According to r2SCAN+rVV10, orthorhombic AgI4Sb (No. 74) has a calculated density of 5.52 g cm⁻³ and a cohesive energy (E_coh) of 2.28 eV/atom.

According to r²SCAN, tetragonal rhodium(II) oxide (No. 131) has a computed bandgap energy of 0.00 eV.

At the the learned potential PET-MAD, at its own relaxed structure and not DFT's level, tetragonal As2Pt2Sr (No. 129) shows a volume after relaxation with a machine-learning potential only of 20.04 Å³/atom, a MLIP formation energy of the MLIP-relaxed structure of -0.845 eV/atom and a ΔE_hull from MLFF-only structural relaxation of 65 meV atom⁻¹.

At the r²SCAN level, tetragonal Br4Li3Rb (No. 121) shows an average volume per atom of 28.3 Å³/atom.

According to HSE, triclinic K4P2PdS8 (No. 2) has a computed smallest valence-to-conduction band separation at the same k-point of 2.82 eV.

According to HSE, cubic rubidium silicofluoride has an enthalpy of formation of -3.30 eV/atom. When it is measured, the formation enthalpy is -678.4 kcal/mol, or -3.269 eV/atom (298 K).

At the r²SCAN level, hexagonal BaIr2Zn3 (No. 191) shows a net spin moment of 0.00 μB per atom.

According to GGA-PBEsol, rhombohedral Mo2N3W2 (No. 160) has a net spin moment of 0.00 μB per atom.

At the r2SCAN+U+rVV10 level, monoclinic Br2Cl4FeMo (No. 15) shows a maximum local magnetic moment of 4.01 Bohr magnetons, a magnetic polarization J of 0.00 T and an E(lowest non-FM order) − E(FM) of -41 meV per magnetic atom.

At the r2SCAN+U level, Fr2MnTeO6 (C2/m) shows a maximum local magnetic moment of 2.60 Bohr magnetons, a magnetic polarization J of 0.00 T and an E(lowest non-FM order) − E(FM) of -6 meV per magnetic atom.

According to r²SCAN, MgPd3H (Pm-3m) has a net spin moment of 0.00 μB per atom.

At the r2SCAN+rVV10 level, tetragonal BaMnSiTe4 (No. 82) shows a computed bandgap energy of 0.66 eV.